BaMoTeO5F2 (P21/c, monoclinic) was studied in r²SCAN, where its elastic constant (C44) equals 37.5 GPa, its elastic constant (C55) equals 18.6 GPa, its elastic constant (C66) equals 20.4 GPa, its elastic constant (C15) equals 3.4 GPa, its elastic constant (C25) equals 0.6 GPa and its elastic constant (C35) equals -13.6 GPa.

Within r²SCAN, the magnesium chromium germanide MgCr6Ge6 (Amm2, orthorhombic) is found to have an elastic constant (C11) of 242 GPa, an elastic constant (C12) of 41.2 GPa, an elastic constant (C13) of 52.8 GPa, an elastic constant (C22) of 155 GPa, an elastic constant (C23) of 30.8 GPa and an elastic constant (C33) of 172 GPa.

La8Mg2Zn intermetallic (C2/m, monoclinic) was studied in r²SCAN, where its elastic constant (C44) equals 17.7 GPa, its elastic constant (C55) equals 12.6 GPa, its elastic constant (C66) equals 16.4 GPa, its elastic constant (C15) equals -4.8 GPa, its elastic constant (C25) equals 4.9 GPa and its elastic constant (C35) equals -1.5 GPa.

Within r²SCAN, the barium niobium nitride BaNb2N4 (Cc, monoclinic) is found to have an elastic constant (C46) of -1.6 GPa.

Ti2O(PO4)2 (P-1) was studied in r²SCAN, where its elastic constant (C45) equals 5.2 GPa, its elastic constant (C46) equals 6.3 GPa and its elastic constant (C56) equals -3.3 GPa.

Within r²SCAN, Li2AuIn intermetallic (F-43m, cubic) is found to have an elastic constant (C11) of 72.9 GPa, an elastic constant (C12) of 56.3 GPa and an elastic constant (C44) of 42.5 GPa.

the lanthanum copper zinc silicide La3Cu2Zn2Si4 (Immm, orthorhombic) was studied in r²SCAN, where its elastic constant (C44) equals 67.8 GPa, its elastic constant (C55) equals 78.1 GPa and its elastic constant (C66) equals 64.9 GPa.

Within r²SCAN, K2Ru(SO4)2·6H2O (P21/c, monoclinic) is found to have an elastic constant (C46) of 0.1 GPa.

Within r²SCAN, the barium cobalt sulfide BaCoS2 (P-1, triclinic) is found to have an elastic constant (C45) of 0.2 GPa, an elastic constant (C46) of 0.1 GPa and an elastic constant (C56) of -0.4 GPa.

Within r²SCAN, the strontium gold germanide SrAu4Ge2 (C2/m, monoclinic) is found to have an elastic constant (C11) of 108 GPa, an elastic constant (C12) of 79.9 GPa, an elastic constant (C13) of 73.8 GPa, an elastic constant (C22) of 84.9 GPa, an elastic constant (C23) of 58.7 GPa and an elastic constant (C33) of 109 GPa.

Within r²SCAN, La6YAg2 intermetallic (C2/m, monoclinic) is found to have an elastic constant (C46) of -0.9 GPa.

HfCo6Al5 (Cmmm) was studied in r²SCAN, where its elastic constant (C44) equals 125 GPa, its elastic constant (C55) equals 130 GPa and its elastic constant (C66) equals 79.1 GPa.